Computed values

NaLa4Pd15 (P4/mmm, #123) by r²SCAN => shear modulus 42 GPa, Young's modulus 113 GPa